Simulation summary

Task: estimate the DFT-r2SCAN result for tetragonal GaRu5Si2Zr2 (space group P4/mbm).
Answer: abs(CQ) for Ga 15.4 MHz, position of the highest-frequency peak in the gallium NQR spectrum 7.72 MHz, Vzz(Si) 0.74 ×10²¹ V/m² and quadrupole asymmetry parameter for silicon 0.15

Task: estimate the DFT-r2SCAN result for K3NdSi2O7 (space group P63/mcm).
Answer: CBM effective mass 0.59 m0

Task: estimate the r2SCAN+rVV10 result for C16H15N2O3P (space group P-1).
Answer: mean C Bader volume 10.9 Å3, mean H Bader volume 5.5 Å3, mean P Bader volume 3.4 Å3, mean O Bader volume 17.9 Å3 and mean N Bader volume 15.0 Å3

Task: estimate the DFT-r2SCAN result for orthorhombic LaS4Y3 (space group Cmmm).
Answer: reflectance (λ = 450 nm) 36 %, reflectance (λ = 550 nm) 61 %, reflectance (λ = 633 nm) 77 % and reflectance (λ = 650 nm) 80 %

Task: estimate the DFT-r2SCAN result for Ga5Ge (space group Cmmm).
Answer: Ga 4s electron count per atom (filled states) 1.2, DOS-weighted average of E − EF over occupied Ga 4s states -5.22 eV, Ga 4p electron count per atom (filled states) 1.8, DOS-weighted average of E − EF over occupied Ga 4p states -4.60 eV, Ge 4s electron count per atom (filled states) 1.5 and DOS-weighted average of E − EF over occupied Ge 4s states -7.50 eV

Task: estimate the DFT-r2SCAN result for La6AsO12 (space group R-3).
Answer: volume magnetization μ0M 0.039 T and spin polarization of the density of states at the Fermi level -98 %

Task: estimate the DFT-r2SCAN result for orthorhombic Ca3GaGe3 (space group Imm2).
Answer: Vzz(Ga) -1.83 ×10²¹ V/m², quadrupole asymmetry parameter for gallium 0.47, abs(CQ) for Ga 7.58 MHz and position of the highest-frequency peak in the gallium NQR spectrum 3.93 MHz

Q: What does DFT-r2SCAN give for Sr2CaAg3Sn4 (space group P-4m2)?
A: The mean Sr Bader volume is 21.3 Å3, the mean Ca Bader volume is 14.8 Å3, the mean Ag Bader volume is 27.0 Å3 and the mean Sn Bader volume is 33.8 Å3.

Task: estimate the r2SCAN+rVV10 result for triclinic C32H22F10N2O6 (space group P-1).
Answer: hole mass along an axis tilted 26° from [111] 4.2 m0, hole mass along an axis tilted 17° from [1−1−1] 6.2 m0 and hole mass along an axis tilted 26° from [1−11] 32 m0

Q: What does DFT-r2SCAN give for rhombohedral rhodium sesquisulfide (Rh2S3) (space group R-3c)?
A: The CBM effective mass is 1.30 m0.

Q: What does DFT-r2SCAN give for tetragonal Bi2InMg9 (space group P4/mmm)?
A: The G is 20.6 GPa, the E is 53.5 GPa, the ν is 0.30, the theoretical density is 4.47 g/cm³, the B is 43.7 GPa and the universal anisotropy is 0.03.

Task: estimate the r2SCAN+rVV10 result for tetragonal Cl4Cs2I2Ti (space group I4/mmm).
Answer: formation enthalpy -1.9 eV/atom

Q: What does r2SCAN+U give for monoclinic DyO6PuSr2 (space group P2_1/c) (remark: 4f levels left out)?
A: The energy above the hull (EAH) is 0.0 meV per atom, the theoretical density is 7.41 g/cm³ and the total mag. moment w/o 4f contribution is 0.00 μB per formula unit.

Q: What does DFT-r2SCAN give for CaRh4Sb12 (space group Im-3)?
A: The Rh 4d electron count per atom (filled states) is 8.4, the DOS-weighted average of E − EF over occupied Rh 4d states is -3.48 eV, the Sb 5s electron count per atom (filled states) is 1.7, the DOS-weighted average of E − EF over occupied Sb 5s states is -9.97 eV, the Sb 5p electron count per atom (filled states) is 3.3 and the DOS-weighted average of E − EF over occupied Sb 5p states is -3.75 eV.

Task: estimate the DFT-HSE06 result for rhombohedral BiBr6In2Rb (space group R3).
Answer: calculated E_gap 3.1 eV

Task: estimate the DFT-r2SCAN result for Ga3Al5 (space group Cmmm) (remark: metallic, and in good metals electrons carry most of the heat).
Answer: Wiedemann–Franz electronic thermal conductivity at 300 K 140 W/m·K, B/G 4.88, longitudinal elastic wave velocity (vl) 4.78 km/s, transverse acoustic velocity 1.92 km/s, average sound velocity 2.17 km/s, θ_Debye 255 K and glass limit of κ_lat 0.74 W/m·K

Task: estimate the DFT-r2SCAN result for cubic FePuRuU (space group F-43m).
Answer: CIELAB lightness L* 86, CIE a* -1, b* (CIELAB color) 3 and C* 3

Q: What does r2SCAN shifted to the HSE06 gap give for monoclinic Ag3AsBr2F6 (space group C2/m)?
A: The RI (long-wavelength limit) is 1.78, the optical permittivity ε_opt is 3.16, the 589 nm refractive index is 1.82, the birefringence in the long-wavelength limit is 0.092, the birefringence Δn at 589 nm is 0.102 and the Vd is 28.

Task: estimate the DFT-HSE06 result for double perovskite Ba2EuO6Sb.
Answer: calculated E_gap 3.6 eV

Q: What does DFT-r2SCAN give for orthorhombic CaRhSn2 (space group Cmcm)?
A: The optical absorption per unit volume of a small spherical particle in water between 400 and 700 nm is 18 μm²/μm³ and the optical absorption per unit volume of a small spherical particle in water between 700 and 1350 nm is 8.2 μm²/μm³.

Q: What does DFT-r2SCAN give for hexagonal La2PPd2Sn (space group P-6m2) (remark: metallic, and in good metals electrons carry most of the heat)?
A: The B/G is 2.83, the longitudinal elastic wave velocity (vl) is 4.16 km/s, the transverse acoustic velocity is 2.04 km/s, the average sound velocity is 2.29 km/s, the θ_Debye is 237 K and the glass limit of κ_lat is 0.55 W/m·K.

Task: estimate the DFT-r2SCAN result for rhombohedral Au5Ca2Zn12 (space group R-3m).
Answer: Vzz(Ca) -0.25 ×10²¹ V/m², quadrupole asymmetry parameter for calcium 0.00, abs(CQ) for Ca 0.246 MHz and position of the highest-frequency peak in the calcium NQR spectrum 0.053 MHz

Q: What does r2SCAN+rVV10 give for orthorhombic P4Sr5 (space group Cmce)?
A: The effective hole mass along the crystallographic c axis is 0.48 m0, the b-axis hole mass mh,b is 0.81 m0 and the hole eff. mass (a direction) is 16 m0.

Q: What does r2SCAN+rVV10 shifted to the HSE06 gap give for C7H8BrNO2 (space group P21/c)?
A: The n (E ∥ b, λ = 589 nm) is 1.72, the index of refraction at 27° to the a-axis for a wavelength of 589 nm is 1.79 and the refractive index at 589 nm at 20° to the c axis is 1.93.

Q: What does DFT-r2SCAN give for SrCoRhAs2 (space group I-4m2)?
A: The closest Co–As contact distance is 2.40 Å, the closest Rh–As contact distance is 2.40 Å and the closest Sr–As contact distance is 3.33 Å.

Task: estimate the r2SCAN+rVV10 result for Cs2ScInBr6 (space group R-3).
Answer: elastic constant C11 26.8 GPa, elastic constant C12 20.9 GPa, elastic constant C13 16.0 GPa, elastic constant C33 18.2 GPa, elastic constant C44 6.4 GPa and elastic constant C14 -1.8 GPa

Q: What does DFT-HSE06 give for trigonal Br6InSrTm (space group P-31c) (remark: 4f levels left out)?
A: The calculated lowest direct bandgap is 4.07 eV.

Q: What does r2SCAN+rVV10 give for hexagonal vanadium(IV) sulfide (VS2) (space group P6_3mc)?
A: The mean V Bader volume is 8.6 Å3 and the mean S Bader volume is 22.5 Å3.

Q: What does r2SCAN+rVV10 give for monoclinic GeS4Tl2U (space group P2/m)?
A: The splitting between the top valence band and the next same-spin band is 0.39 eV.

Q: What does r2SCAN+rVV10 give for monoclinic C4H8CuF2N2O2 (space group P2_1/c)?
A: The elastic constant C11 is 32.0 GPa, the elastic constant C12 is 13.7 GPa, the elastic constant C13 is 7.8 GPa, the elastic constant C22 is 37.9 GPa, the elastic constant C23 is 19.3 GPa and the elastic constant C33 is 29.7 GPa.

Q: What does DFT-r2SCAN give for tetragonal AgNPaSb (space group P4/nmm)?
A: The ħω_p is 0.64 eV, the r.m.s. Fermi speed is 1.96 ×10⁵ m/s, the figure of merit ρ0λ is 268 ×10⁻¹⁶ Ω m², the lowest free-carrier plasma energy is 0.49 eV, the max. plasma freq. is 0.70 eV and the best-axis ρλ is 227 ×10⁻¹⁶ Ω m².

Q: What does r2SCAN+rVV10 shifted to the HSE06 gap give for monoclinic BaSe4SiSn (space group P2_1/m)?
A: The RI (long-wavelength limit) is 2.67, the optical permittivity ε_opt is 7.13, the 589 nm refractive index is 2.93, the birefringence in the long-wavelength limit is 0.056, the birefringence Δn at 589 nm is 0.069 and the threshold energy for direct absorption of 1 per micrometer is 2.71 eV.